Calculated properties

[r2SCAN meta-GGA] CGaTaV in P6₃mc: colour CIELAB (L*) = 74, colour CIELAB (a*) = -2, colour CIELAB (b*) = -3, colour CIELAB (C*) = 3
[r2SCAN meta-GGA] Sn₃SrZn₃ in R3̄m: colour CIELAB (L*) = 84, colour CIELAB (a*) = 0.00, colour CIELAB (b*) = -2, colour CIELAB (C*) = 2
[r2SCAN meta-GGA] P₃Pt₇Sr₂Zn in I4̄m2: colour CIELAB (L*) = 77, colour CIELAB (a*) = 3, colour CIELAB (b*) = 4, colour CIELAB (C*) = 5
[r2SCAN meta-GGA] MgRh₅Ta₄ in P4/mmm: colour CIELAB (L*) = 80, colour CIELAB (a*) = -3, colour CIELAB (b*) = 4, colour CIELAB (C*) = 5
[r2SCAN meta-GGA] Pt3Cu2Zn in P-3m1: colour CIELAB (L*) = 83, colour CIELAB (a*) = -2, colour CIELAB (b*) = 6, colour CIELAB (C*) = 6
[r2SCAN+rVV10] Se₄Sn₂Sr in Cmcm: colour CIELAB (L*) = 64, colour CIELAB (a*) = 1, colour CIELAB (b*) = -7, colour CIELAB (C*) = 7
[r2SCAN meta-GGA] IrP₂Zr₆ in P6̄2m: colour CIELAB (L*) = 80, colour CIELAB (a*) = -1, colour CIELAB (b*) = 4, colour CIELAB (C*) = 4
[r2SCAN meta-GGA] Co₅W in P6̄2m: colour CIELAB (L*) = 82, colour CIELAB (a*) = -1, colour CIELAB (b*) = 1, colour CIELAB (C*) = 1
[r2SCAN meta-GGA] AgZr₃ in Pm3̄n: colour CIELAB (L*) = 85, colour CIELAB (a*) = 0.00, colour CIELAB (b*) = 5, colour CIELAB (C*) = 5
[r2SCAN meta-GGA] CoGeRhTi in F4̄3m: colour CIELAB (L*) = 79, colour CIELAB (a*) = -6, colour CIELAB (b*) = 2, colour CIELAB (C*) = 6
[r2SCAN meta-GGA] discandium carbide in R3̄m: colour CIELAB (L*) = 66, colour CIELAB (a*) = 2, colour CIELAB (b*) = 10, colour CIELAB (C*) = 11
[r2SCAN meta-GGA] Cr₂PdSe₄ in Fd3̄m: colour CIELAB (L*) = 65, colour CIELAB (a*) = -4, colour CIELAB (b*) = -1, colour CIELAB (C*) = 4
[r2SCAN+rVV10] As₅Sn₆ in C2/m: colour CIELAB (L*) = 87, colour CIELAB (a*) = -1, colour CIELAB (b*) = 0.00, colour CIELAB (C*) = 1
[r2SCAN meta-GGA] N₆Sc₃Ti₂Zr in C2/m: colour CIELAB (L*) = 50, colour CIELAB (a*) = 16, colour CIELAB (b*) = 0.00, colour CIELAB (C*) = 16
[r2SCAN meta-GGA] GePd₂SiY in P4/nmm: colour CIELAB (L*) = 77, colour CIELAB (a*) = 8, colour CIELAB (b*) = 11, colour CIELAB (C*) = 13
[r2SCAN meta-GGA] Ba₂In₄Pd₃Sn in P4̄m2: colour CIELAB (L*) = 82, colour CIELAB (a*) = 1, colour CIELAB (b*) = 14, colour CIELAB (C*) = 14
[r2SCAN meta-GGA] Co2Pt in I4/mmm: colour CIELAB (L*) = 86, colour CIELAB (a*) = -1, colour CIELAB (b*) = 1, colour CIELAB (C*) = 1
[r2SCAN meta-GGA] Al₄SrZn₆ in P6̄m2: colour CIELAB (L*) = 91, colour CIELAB (a*) = -1, colour CIELAB (b*) = 1, colour CIELAB (C*) = 1
[r2SCAN meta-GGA] NbRu₃Ta₄ in P4/mmm: colour CIELAB (L*) = 83, colour CIELAB (a*) = 0.00, colour CIELAB (b*) = 2, colour CIELAB (C*) = 2
[r2SCAN meta-GGA] AsCuPd in I4mm: colour CIELAB (L*) = 78, colour CIELAB (a*) = 0.00, colour CIELAB (b*) = -1, colour CIELAB (C*) = 1
[r2SCAN meta-GGA] Ru2Rh in C2/m: colour CIELAB (L*) = 88, colour CIELAB (a*) = -2, colour CIELAB (b*) = -1, colour CIELAB (C*) = 2
[r2SCAN+rVV10] AuPdPtTe₄ in Imma: colour CIELAB (L*) = 75, colour CIELAB (a*) = 1, colour CIELAB (b*) = -4, colour CIELAB (C*) = 4
[r2SCAN meta-GGA] Mg₅NiY in Cmcm: colour CIELAB (L*) = 88, colour CIELAB (a*) = -1, colour CIELAB (b*) = 1, colour CIELAB (C*) = 1
[r2SCAN meta-GGA] MgSn3 in I4/mmm: colour CIELAB (L*) = 94, colour CIELAB (a*) = -1, colour CIELAB (b*) = 0.00, colour CIELAB (C*) = 1